Crystal & Space group & System & Theory & Remark & Result \\
\hline
a-In-Zn-O (cation ratio In:Zn = 1:1) & - & Zn atom (bonded to 5 O; to 4 O without the defect; 2.62 Å from the defect) at interstitial H (charge +1; as a hydroxyl; nearest metals Zn at 2.5 Å, Zn at 2.6 Å, Zn at 2.6 Å, In at 2.6 Å and In at 2.8 Å) & HSE06 on r2SCAN geometries & such values missed their lab check; a learned potential made the glass & ⁶⁷Zn quadrupole coupling constant (C_Q) 13.5 MHz \\
a-InGaZnO$_{4}$ & - & reaction Ga-O + H2O → Ga-OH + H-O of one molecule with one Ga-O bond, at one 1.84 Å bond picked as typical, with the attacked Ga bonded to 4 O, and the leaving O to 2 Ga and 1 Zn at angles of 118° and 122° to the bond, before the molecule comes & r2SCAN+rVV10 & a learned potential made the glass & net atomic charge on the attacked Ga (Bader) 1.86 e; partial charge (Bader) on the leaving O -1.28 e \\
In_Hf near the a-HfO$_{2}$/a-InGa$_{3}$Zn$_{2}$O$_{8}$ interface & - & 5.7 Å into the amorphous HfO2 from interface 2, at a site bonded to 7 O & DFT-HSE06 & one site in one model; this method missed its lab check & Fermi contact coupling of 17O at the atom carrying the most spin, charge state 0 -59.6 MHz \\
tetragonal rutile SnO$_{2}$ & - & Hg$_{Sn}$ defect, in its lowest form at each charge & DFT-r2SCAN & not checked against measurements & relaxation volume for q = +1, E$_{F}$ at the VBM 1.5 Å³; V$_{rel}$ (q = +1, E$_{F}$ = CBM) 10.1 Å³ \\
(211) twin boundary in θ-CuAl$_{2}$ with Ta at the Cu site & - & 1.36 solute atoms per nm² & DFT-PBEsol & not checked against measurements; may include another fault beside the boundary; a lower, rearranged form isn't counted & most-stable-site segregation energy, bulk CuAl$_{2}$ same-site reference, negative when bound -0.75 eV \\
complexation reaction [Sr(H$_{2}$O)$_{9}$]²⁺ + Br⁻ → [SrBr(H$_{2}$O)$_{6}$]⁺ + 3 H$_{2}$O in water & - & - & LC-ωPBE-D3(BJ)/SMD//B3LYP-D4 with no outer waters & the same calculation in ωB97M-V/SMD missed its lab check; the method's mean absolute error on like measurements is 10.4 log units & binding constant expressed as log10 K at 25 °C 4.4 \\
ScAl$_{7}$N$_{8}$ & Cm & Ca$_{Al}$ defect, an ordered alloy, on the 2a site with 4 N neighbours at a mean 1.91 Å & DFT-r2SCAN & - & shortest Ca–N bond length, q = 0 2.19 Å; displacement of Ca from the lattice site in charge state 0 0.12 Å; shortest Ca–N bond length, q = -1 2.21 Å; displacement of Ca from the lattice site in charge state -1 0.03 Å \\
monoclinic Ga$_{2}$O$_{3}$ & - & Al$_{Ga}$–Ca$_{Ga}$ pair, charge +1, spin 1, on the Ga site with 6 O at a mean 2.00 Å and the Ga site with 6 O at a mean 2.00 Å, about C1 symmetry, nucleus: O with 2 Ga at 1.87 to 1.88 Å and 1 Al at 1.90 Å, 5.41 Å from the atom with the most spin & DFT-HSE06 & - & ¹⁷O principal hyperfine coupling constant (smallest in magnitude) -1.22 MHz; ¹⁷O principal hyperfine coupling constant (middle by magnitude) -1.36 MHz; ¹⁷O HFC principal value A$_{ii}$ (greatest in magnitude) -22.5 MHz; core spin-polarisation contribution to A$_{iso}$(¹⁷O) 5.84 MHz \\